DFT results

Calculations on tellurium replacing antimony (TeSb) (8-fold site) in RaSrCdSb2 in No. 36 (site fraction 1/12) with r2SCAN meta-GGA yield an a of 4.945 Å, a b-axis length of 19.10 Å, a c-axis lattice parameter of 7.839 Å, an avg. dopant–NN distance (8 neighbors) of 3.470 Å and an atomic volume change ΔΩ/Ω0 of 0.302 %.
Calculations on nickel replacing zinc (NiZn) in stannite Cu2ZnSiTe4 in No. 121 (site fraction 1/4) with r2SCAN meta-GGA yield an a of 5.963 Å, a c-axis lattice parameter of 11.82 Å, an avg. dopant–NN distance (4 neighbors) of 2.537 Å and an atomic volume change ΔΩ/Ω0 of -1.201 %.
With r2SCAN meta-GGA, we obtain for Ga2GeO5 in Pnnm an a of 8.119 Å, a b-axis length of 8.286 Å and a c-axis lattice parameter of 5.842 Å.
With r2SCAN meta-GGA, we obtain for phosphorus replacing boron (PB) in hexagonal TaB2 (site fraction 1/16) an a of 3.122 Å, a c-axis lattice parameter of 3.366 Å, an avg. dopant–NN distance (3 neighbors) of 1.911 Å and an atomic volume change ΔΩ/Ω0 of 3.898 %.
With GGA-PBEsol, we obtain for Pb substituting for Al (3-fold site) in IrAl3 in P63/mmc (4.17% Pb) an a of 4.341 Å, a c-axis lattice parameter of 7.710 Å, an avg. dopant–NN distance (3 neighbors) of 2.781 Å and an atomic volume change ΔΩ/Ω0 of 3.138 %.
With r2SCAN meta-GGA, we obtain for Mg substituting for Au in Rb2AuBi in Cmcm (25% Mg) an a of 11.23 Å, a b-axis length of 8.585 Å, a c-axis lattice parameter of 6.612 Å, an avg. dopant–NN distance (2 neighbors) of 2.815 Å and an atomic volume change ΔΩ/Ω0 of 0.208 %.
With r2SCAN+D3(BJ), we obtain for Si substituting for Al (site 1 of 3) in InGa4Al3Se8 in P3m1 (1 in 12) an a of 3.783 Å, a c-axis lattice parameter of 32.55 Å, an avg. dopant–NN distance (4 neighbors) of 2.425 Å and an atomic volume change ΔΩ/Ω0 of -0.164 %.
Calculations on magnesium replacing silver (MgAg) in a sheet of Ag2TcBr6 (site fraction 1/8) with r2SCAN meta-GGA yield an a of 6.882 Å, a thickness between the outermost atoms of 2.929 Å, an avg. dopant–NN distance (6 neighbors) of 2.693 Å and an areal strain based on area per atom of -1.048 %.